A pair made of calcium at the aluminum position and zinc at the aluminum position (CaAl–ZnAl) in AlN (charge 0, spin 1, about C1 symmetry, nucleus: N with 2 Al at 1.86 Å, 1 Zn at 2.04 Å and 1 Ca at 2.20 Å, 3.8 Å from the atom with the most spin) was studied in HSE06, where its ¹⁴N isotropic hyperfine coupling constant equals 10.8 MHz, its nitrogen-14 anisotropic hyperfine parameter (A∥ − a)/2 equals 17.0 MHz, its C$_Q$(¹⁴N) equals 5.41 MHz, its EFG asymmetry (V$_{xx}$ − V$_{yy}$)/V$_{zz}$ equals 0.06, its net spin within the atom's Voronoi cell equals 0.729 electrons and its N$_s$↑ − N$_s$↓ in the atom's PAW sphere equals 0.017 electrons.
A pair made of calcium at the gallium position and cadmium at the gallium position (CaGa–CdGa) in GaN (charge +1, spin 3/2, about C1 symmetry, nucleus: N with 2 Ga at 1.91 Å, 1 Cd at 2.16 Å and 1 Ca at 2.25 Å, 3.83 Å from the atom with the most spin) was studied in DD-PBE0 on HSE06 geometries (remark: a state with opposed spins is lower; the ground state is unsure), where its ¹⁴N isotropic hyperfine coupling constant equals 6.22 MHz, its nitrogen-14 anisotropic hyperfine parameter (A∥ − a)/2 equals 9.96 MHz, its C$_Q$(¹⁴N) equals 3.93 MHz and its net spin within the atom's Voronoi cell equals 0.666 electrons.